{"formula": "3R-NbS2", "case": "+1% (0001) biaxial strain, out-of-plane dimension fixed", "xc": "GFN1-xTB (tight binding)", "remark": "doubtful: it relaxed to a cell whose proportions differ from the given one's by over 8%", "lowest optical phonon at the zone centre (negative if imaginary) [cm⁻¹]": 148.8}
{"formula": "WIr2Ni", "sg": "I4/mmm", "xc": "vdW-DF2", "theoretical band gap [eV]": 0.00}
{"formula": "orthorhombic In4AlPAs4", "sg": "No. 44", "xc": "r2SCAN+D4", "hole mass (harmonic mean over directions) [m_e]": 0.129}
{"formula": "tetragonal Mg2SiS4", "sg": "No. 121", "xc": "DFT (PBEsol)", "remark": "without LO-TO splitting", "top optical phonon [cm⁻¹]": 532}
{"formula": "rhombohedral CdGa4P4Se", "sg": "No. 160", "case": "+5.4% shear deformation between [1-100] and [11-20]", "xc": "DFT (PBEsol)", "remark": "without LO-TO splitting", "top optical phonon [cm⁻¹]": 369}
{"formula": "tetragonal Ag2Rh5", "sg": "No. 139", "xc": "PET-OMat-S (machine-learned potential)", "remark": "without LO-TO splitting", "top optical phonon [cm⁻¹]": 222}
{"formula": "tetragonal Mg2La2Pd", "sg": "No. 139", "case": "(001)-plane biaxial strain: +1.5%", "xc": "HSEsol", "remark": "doubtful", "density of states within about 0.2 eV of the Fermi level [states/eV per atom]": 0.635}
{"formula": "Sn3Ge3C4", "sg": "R3m", "xc": "HSE06 hybrid DFT", "energy of formation [eV per atom]": 0.97}